Calculated properties

Bi$_{2}$PSn$_{4}$ (R$\bar{3}$m, rhombohedral), neutral Sn vacancy defect (3-fold site), 28-atom supercell, referenced to the pure elements / r²SCAN+SOC (remark: doubtful) / E$_{form}$ 0.28 eV
La2IrPt3Si4 (P-4m2), neutral La-on-Pt antisite (4-fold site), 40-atom cell, from the pure elements / r²SCAN-L (remark: doubtful: it includes the strain energy of another functional's geometry) / E$_{form}$ 3.44 eV
FeGaNbNi (I$\bar{4}$m2, tetragonal), neutral Fe on the Nb site, 32-atom supercell, referenced to the pure elements / r²SCAN+rVV10 (remark: doubtful: it includes the strain energy of another functional's geometry) / E$_{form}$ -0.01 eV
O$_{6}$SrTa$_{3}$ (R3m, rhombohedral), neutral Ta vacancy defect, 50-atom supercell, referenced to the pure elements / PET-MAD-S 1.6 (machine-learned potential) / E$_{form}$ -1.43 eV